Calculated properties

According to r²SCAN ΔSCF, a fluorine–yttrium defect pair (F(O)–Y(Hf)) in monoclinic HfO2 [P2_1/c] (charge 0, on the O site with 3 Hf at 2.04 to 2.14 Å, atom: Hf with 6 O at 2.04 to 2.22 Å and 1 F at 2.11 Å, 2.1 Å from the defect) (remark: such values missed their lab check, which had only other elements; the frozen core may make Hf's shifts 10 to 20% too large) has a Hf 4f XPS chemical shift relative to the defect-free host of 0.28 eV, a Hf 4f initial-state CLS vs. defect-free bulk of 0.25 eV and a ΔE_B(Hf 4f) due to final-state effects (vs. the pristine host) of 0.03 eV.